DFT results

wurtzite ZnSe in P63mc, -2% biaxial strain in the (0001) plane; DFT-PBE; strain normal to the (0001) plane 1.146 %
hexagonal WMoSe2Te2 in P-6m2, #187, under biaxial strain of -0.75% in the (0001) plane; r²SCAN+D3(BJ); strain normal to the (0001) plane 0.347 %
NbWSSe3 in P3m1, -2% biaxial strain in the (0001) plane; PBE+D3(BJ); strain normal to the (0001) plane 0.762 %
rhombohedral Zr5AsPTe4 in R3m, #160, under biaxial strain of +1% in the (0001) plane; PBE+D3(BJ); strain normal to the (0001) plane -0.858 %
θ-tantalum mononitride in P-6m2, #187, under biaxial strain of -3% in the (0001) plane; DFT-PBEsol; strain normal to the (0001) plane 1.236 %
rhombohedral GaAl6As5Sb2 in R3m, #160, under biaxial strain of +1.6% in the (0001) plane; DFT-PBEsol; strain normal to the (0001) plane -0.834 %
hexagonal Lu3Mn3Ga2Si (lutetium manganese gallium silicide) in P-6, #174, under biaxial strain of -1% in the (0001) plane; DFT-PBEsol; strain normal to the (0001) plane 1.184 %
Ru4GeSi3 in R3, +3% biaxial strain in the (0001) plane; DFT-r2SCAN; strain normal to the (0001) plane -1.630 %
SiO2 in P6222, +1% biaxial strain in the (0001) plane; DFT-PBEsol; strain normal to the (0001) plane -1.211 %
trigonal Ge2SbAlTe5 in P3m1, #156, under biaxial strain of +2% in the (0001) plane; rev-vdW-DF2; strain normal to the (0001) plane -2.115 %
Ta3Nb3CN2 in P3m1, -2.25% biaxial strain in the (0001) plane; DFT-PBEsol; strain normal to the (0001) plane 1.948 %
trigonal LaGdO3 (lanthanum gadolinium oxide) in P3m1, #156, under biaxial strain of +1% in the (0001) plane; DFT-PBE; strain normal to the (0001) plane -1.157 %
calcite CaCO3 in R-3c, -0.8% biaxial strain in the (0001) plane; DFT-r2SCAN; strain normal to the (0001) plane 1.117 %